tetragonal Ca1 Pt3 Sc2 (P4/mmm, #123)
functional: PET-MAD-S 1.6 (machine-learned potential)
bulk modulus B0: 90 GPa

BaPdInSn2, (100) film, about 10 Å thick (on the ordered crystal's own axes), with Ga for the outermost In
functional: HSE06 hybrid DFT
computed electronic band gap: 0.00 eV

monoclinic lanthanum niobate, Ge_Nb, 1 in 4
functional: r2SCAN meta-GGA
remark: doubtful: the cell's symmetry or starting geometry may have kept it from a lower structure
cell length a: 7.590 angstrom
cell parameter along the b axis: 11.66 angstrom
cell parameter along the c axis: 5.367 angstrom
relative change in mean atomic volume: 0.230 %

Ca4GeTe3Se2 (P1)
functional: r2SCAN meta-GGA
enthalpy of formation: -1.63 eV per atom

CdGa2Se2Te2 (C2), neutral Te-on-Se antisite, 35-atom cell
functional: M06-SX
computed largest Eg near the Fermi energy: 2.164 eV
computed electronic gap between occupied and empty levels: 2.164 eV

tetragonal Cu2 Ga12 La1 Sr1 (I4/mmm, #139)
functional: SevenNet-l3i5 (machine-learned potential)
mean atomic volume: 19.4 Å³ per atom

scrutinyite-type tin dioxide, Be_Sn, 1 in 8
functional: r2SCAN+rVV10
net spin magnetisation per cell: 2 μB
maximum spin magnetic moment on a single atom: 0.693 μB

tetragonal ordered LaIn₀.₅Ga₀.₅(110) (P4/mmm, #123), 5.4 Å film
functional: r2SCAN meta-GGA
work function: 2.83 eV

orthorhombic N1 Si1 Zr3 (Cmcm, #63)
functional: HSE06 hybrid DFT
DOS within ~0.4 eV of EF: 0.361 states/eV per atom

cinnabar CdTe (P3121), Ni substituting for Cd, 8.33% Ni
functional: DFT (PBEsol)
remark: doubtful: the moment doesn't fit the electron count, so bands are partly filled on this k-mesh
net spin magnetisation per cell: 1.111 μB
maximum spin magnetic moment on a single atom: 0.657 μB

ZrNiCuSi2 (I-4m2), (100) surface, 5.6 Å film
functional: HSE06 hybrid DFT
DOS within ~0.2 eV of EF: 0.674 states/eV per atom

monoclinic Pd7 Sc3(100) (C2/m, #12), 21.1 Å film
functional: DFT (PBEsol)
DOS within ~0.2 eV of EF: 0.359 states/eV per atom

CaMgAg4Au (I-4m2)
functional: r2SCAN meta-GGA
density: 8.373 g/cc
average distance from each atom to its closest neighbor: 2.801 angstrom
cell length a: 7.148 angstrom
cell parameter along the c axis: 5.378 angstrom
average distance between Ag and its 10 nearest neighbours: 2.948 angstrom
average distance between Au and its 10 nearest neighbours: 2.871 angstrom

triclinic Cs1 Se3 Sn1(100) (P-1, #2), 17.7 Å film
functional: HSE06 hybrid DFT
electron affinity χ: 3.60 eV

Heusler MgNi₂In(110) (Fm-3m, #225), 8.6 Å film
functional: DFT-LDA
DOS within ~0.2 eV of EF: 0.488 states/eV per atom

tetragonal Al4 Ni2 Rh1 Ru1 (P4/mmm, #123)
functional: r2SCAN meta-GGA
cell length a: 4.147 angstrom
cell parameter along the c axis: 5.836 angstrom